DFT results

Compound  Symmetry  System  Functional  Remark  ΔΦ relative to the clean surface [eV]
NiAl  Pm-3m, cubic  Cl adatom on the (110) surface, unreconstructed, with the step along [1-11], on the vicinal (5 4 -1) surface with terraces 10.5 Å wide, one Cl per 9.9 Å of step, with Cl in the terrace's middle, bonded to 1 Ni of the terrace and 2 Al of the terrace  GGA-PBEsol  converged only to about 0.04 eV  -0.03